formula	system	theory	remark	anharmonicity-corrected wavenumber (Morse model) [1/cm]
α-cristobalite SiO2(101) with 4.9 single silanols per nm²	band of the O-H stretch of weakly hydrogen-bonded OH bonded to Si (the higher in wavenumber of 2 such; 2 modes per cell) at the reacting site before the step O-H* + HfCp(NMe2)3 → O-Hf(NMe2)3* + CpH, 1.6 nm² cell	r2SCAN+rVV10	such values missed their lab check in r2SCAN+rVV10; rough for a hydrogen-bonded group	3582